DFT results

According to HSE06, Ba at the Hf position paired with W at the Hf position in baddeleyite-type hafnium oxide (charge -1, spin 1/2, about C1 symmetry, nucleus: Hf with 7 O at 2.06 to 2.23 Å, 3.85 Å from the atom with the most spin) (remark: hardly checked against measurements for such a metal; the isotropic part lacks core polarization) has a ¹⁷⁷Hf A-tensor eigenvalue of smallest magnitude of 16.4 MHz, an intermediate-magnitude principal value of the ¹⁷⁷Hf hyperfine tensor of 16.5 MHz and a ¹⁷⁷Hf principal hyperfine coupling constant (largest in magnitude) of 19.6 MHz.